Calculated properties

compound  space group  system  theory  remark  result
α-Al2O3  R-3c, No. 167  nearest-neighbor Cl_O–Si_Al pair, charge 0, atom: Al with 5 O at 1.80 to 2.08 Å and 1 Cl at 2.12 Å, 2.1 Å from the defect  r²SCAN ΔSCF  such values missed their lab check, which had only other elements  E_B(Al 2p) − E_B(Al 2p, perfect crystal) 0.15 eV; Al 2p initial-state CLS vs. defect-free bulk 0.30 eV; final-state term of the Al 2p CLS (referenced to the defect-free bulk) -0.15 eV
wurtzite AlN  P63mc  Zn on Al's site, charge -1, atom: Al with 4 N at 1.84 to 1.91 Å, 3.1 Å from the defect  PBEsol ΔSCF on r²SCAN geometries  such values missed their lab check, which had only other elements  E_B(Al 2p) − E_B(Al 2p, perfect crystal) -0.62 eV
Al2O3 layer on the (0001) surface of Al0.25Ga0.75N  -  Al atom (bonded to 4 O at 1.81 to 1.95 Å and 1 N at 1.95 Å; 1.0 Å into the amorphous Al2O3 from the interface at the N face (000-1) of Al0.25Ga0.75N) in a stack  r²SCAN ΔSCF on HSE06 geometries  atoms' shifts narrowly missed their lab check; one small model of the interface; the glass has partly ordered; the frozen core made Al's shifts 12% off in test molecules; includes this model's interface dipole  Al 2p chemical shift from the average binding energy in the bulk-like region of the Al0.25Ga0.75N 1.31 eV
W(110)/amorphous Al2O3/W(110) stack  -  Al atom (bonded to 3 O at 1.87 to 1.97 Å and 3 W at 2.62 to 3.05 Å; 2.2 Å into the amorphous Al2O3 from the electrode's outer plane) in a stack  PBEsol ΔSCF on r²SCAN geometries  atoms' shifts narrowly missed their lab check; one small model of the interface; the stack has a lower, rebuilt form; the shift's zero is unsure by a few tenths of an eV; the frozen core made Al's shifts 12% off in test molecules  E_B − ⟨E_B⟩ for Al 2p (average taken in amorphous Al2O3, 3–5.5 Å from the metal) -1.16 eV; initial-state Al 2p binding-energy shift, referenced to the average in the a-Al2O3 at 3–5.5 Å from the metal -0.20 eV; final-state contribution to the Al 2p core-level shift relative to the mean line in amorphous Al2O3 3 to 5.5 Å from the metal -0.96 eV
bilayer of a-Al2O3 on top of a-SiO2  -  Al atom (bonded to 4 O at 1.71 to 1.85 Å; 2.1 Å from the defect's centre; 0.5 Å into the amorphous Al2O3 from the interface) at an O vacancy (charge +2; 0.5 Å into the amorphous SiO2 from the interface) in a stack  r²SCAN ΔSCF on HSE06 geometries  atoms' shifts narrowly missed their lab check; one small model of the interface; the frozen core made Al's shifts 12% off in test molecules  E_B − ⟨E_B⟩ for Al 2p (average taken inside the amorphous Al2O3 without the defect) 2.03 eV
bilayer of a-Al2O3 on top of a-InGaZn4O7  -  Al atom (bonded to 5 O at 1.74 to 2.09 Å; 5.4 Å into the amorphous Al2O3 from the interface) in a stack  r²SCAN ΔSCF on HSE06 geometries  atoms' shifts narrowly missed their lab check; one small model of the interface; the frozen core made Al's shifts 12% off in test molecules  ΔE_B(Al 2p) referenced to the average line position inside the a-Al2O3 layer 0.00 eV
bilayer of a-Al2O3 on top of a-InGa3Zn2O8  -  Al atom (bonded to 5 O at 1.75 to 2.07 Å; 2.2 Å from the defect's centre; 2.9 Å into the amorphous Al2O3 from the interface) at an O vacancy (charge +2; 5.2 Å into the amorphous Al2O3 from the interface) in a stack  HSE06 ΔSCF  atoms' shifts narrowly missed their lab check; one small model of the interface; the frozen core made Al's shifts 12% off in test molecules  change in the same atom's Al 2p binding energy on introducing the defect 0.99 eV
bilayer of a-Al2O3 on top of a-In3GaZn2O8  -  Al atom (bonded to 4 O at 1.72 to 1.84 Å; 2.1 Å from the defect's centre; 1.9 Å into the amorphous Al2O3 from the interface) at an O vacancy (charge 0; 0.1 Å into the amorphous In3GaZn2O8 from the interface) in a stack  PBEsol ΔSCF on HSE06 geometries  atoms' shifts narrowly missed their lab check; one small model of the interface; not converged with the cell's size; the frozen core made Al's shifts 12% off in test molecules  change in the same atom's Al 2p binding energy on introducing the defect 0.46 eV; Al 2p core-level shift in the initial-state approximation, with respect to the same atom in the absence of the defect 0.62 eV; final-state component of the Al 2p CLS vs. the same atom in the defect-free cell -0.16 eV